Simulation summary

Calculations on a (110) film of K$_{2}$CuO$_{2}$ (~11 Å thick, indexed on the ordered crystal's axes, outermost Cu replaced by Co) with r2SCAN meta-GGA yield an electron affinity of 3.7 eV.

Calculations on the (110) face of LaCN$_{2}$F (space group P2$_{1}$/m) (12.6 Å thick film) with DFT (PBEsol) yield an electron affinity of 2.6 eV.

Calculations on the (11-20) surface of CdHgTe2 (space group P3m1) (11.5 Å film) with DFT (PBEsol) yield an electron affinity of 4.2 eV.

Calculations on the (010) face of Cs$_{2}$CaCd$_{2}$S$_{4}$ (space group C2/m) (4.2 Å thick film) with r2SCAN+D3(BJ) yield an electron affinity of 2.2 eV.

With DFT-LDA, we obtain for the (110) surface of Mg2Cr2O7 (space group C2/m) (9.9 Å film) an electron affinity of 4.7 eV.

Calculations on the (11-20) face of Li$_{2}$BaCaP$_{2}$ (space group P-3m1) (8.8 Å thick film) with sX-LDA yield an electron affinity of 2.3 eV.

Calculations on antimony substituting for sulfur (next to 2 Te and 1 Zr) in a sheet of ZrTeS$_{4}$ (1-in-48 replacement) with r2SCAN meta-GGA (remark: doubtful: the cells may differ in a second way, such as a distortion that only some of them made, so their differences needn't come from the stated change) yield an electron affinity of 5.9 eV.

With r2SCAN meta-GGA, we obtain for phosphorus substituting for sulfur (site 3 of 5) in a sheet of Mo$_{3}$S$_{5}$Te (1-in-15 replacement) (remark: doubtful) an electron affinity of 5.1 eV.

Calculations on the (100) face of Cs$_{2}$PbCl$_{2}$At$_{2}$ (space group I4/mmm) (14.1 Å thick film) with DFT (PBEsol) yield an electron affinity of 2.8 eV.

With DFT (PBEsol), we obtain for the (100) surface of Ga3N2P (space group C2) (10.1 Å film) an electron affinity of 4.4 eV.

Calculations on the (110) face of La$_{3}$NPSb (space group P2$_{1}$/m) (11.5 Å thick film) with HSE06 hybrid DFT yield an electron affinity of 2.9 eV.

With HSE06+D3(BJ), we obtain for a sheet of RhTeBr (space group P3m1) (2 layers) (remark: doubtful) an electron affinity of 3.8 eV.

Calculations on the (100) surface of Ca2MoO5 (space group C2) (4.3 Å film) with DFT-LDA yield an electron affinity of 2.6 eV.

Calculations on the (001) face of TlO$_{4}$Br (space group Pnma) (7.6 Å thick film) with DFT (PBEsol) yield an electron affinity of 4.6 eV.

With DFT (PBEsol), we obtain for the (11-20) face of AlP$_{3}$ (space group R-3m) (10.6 Å thick film) an electron affinity of 4.9 eV.

With r2SCAN+D4, we obtain for the (010) surface of Rb2CdZn2S4 (space group C2/m) (5.8 Å film) an electron affinity of 2.9 eV.

With HSEsol, we obtain for the (001) face of LiGdO$_{2}$ (space group Pnma) (7.9 Å thick film) an electron affinity of 2.0 eV.

With SCAN, we obtain for the (11-20) surface of MgCN2 (space group R-3m) (8.2 Å film) an electron affinity of 1.6 eV.

With r2SCAN meta-GGA, we obtain for the (010) surface of BaSr4O5 (space group C2/m) (5.5 Å film) an electron affinity of 1.3 eV.

Calculations on a (010) film of BaZnP (approximately 12 Å thick, indexed in the unit cell of the ordered structure) with HSEsol (remark: doubtful: this k-mesh is coarse for a metal) yield an electron affinity of 2.5 eV.

Calculations on the (100) face of Fr$_{2}$SnI$_{4}$ (space group I4/mmm) (9.2 Å thick film) with HSE06 hybrid DFT yield an electron affinity of 3.2 eV.

Calculations on the (11-20) face of RbScTe$_{2}$ (space group R-3m) (6.4 Å thick film) with DFT (PBEsol) yield an electron affinity of 3.3 eV.

Calculations on a sheet of VNICl$_{3}$ (space group P-1) (1 ML) with rVV10 yield an electron affinity of 5.6 eV.

Calculations on the (010) face of Sc$_{3}$GaAlN$_{5}$ (space group Imm2) (6.6 Å thick film) with vdW-DF-cx yield an electron affinity of 3.1 eV.